crystal & space group & case & theory & remark & result \\
\hline
orthorhombic NbMo2 & Fmmm, orthorhombic & (100) facet, t_film = 4.8 Å & DFT-PBE & - & ⟨d_NN⟩ 2.551 angstrom; extent of the slab's atomic coordinates along the surface normal 3.067 angstrom; min. internuclear distance 2.514 angstrom \\
SiGe & Pmm2 & neutral Si vacancy (next to 3 Ge and 1 Si), 32-atom cell, Ge-rich & PET-OMat-S (machine-learned potential) & - & formation energy 2.9 eV \\
NbWSe4 & Cm & - & DFT (LDA) & doubtful: it includes the strain energy of another functional's geometry & ΔH_f -0.7 eV per atom \\
rhombohedral InFe3O6 & R3, rhombohedral & - & DFT-PBEsol & - & largest local magnetic moment (spin contribution) 3.751 Bohr magnetons \\
rhombohedral ordered Cd0.5Zn0.5GeO3 & R3, rhombohedral & V_Cd⁰, supercell size: 40 atoms, reference: pure elements & SevenNet-0 (machine-learned potential) & - & formation energy 3.9 eV \\
Al2NP & R3m & (11-20) surface, 3.5 Å film & DFT-PBEsol & - & VBM depth below vacuum 5.9 eV \\
trigonal Al3PAsSb & P3m1, trigonal & O_i⁰, supercell size: 24 atoms, reference: pure elements & DFT-PBE & doubtful: it includes the strain energy of another functional's geometry & formation energy -2.2 eV \\
wulfenite (lead molybdenum oxide) & - & W_Mo, 1 of 4 replaced & HSEsol & - & calculated largest eigenvalue gap in the neighborhood of the Fermi level 3.781 eV; calculated energy gap between occupied and unoccupied states 3.781 eV \\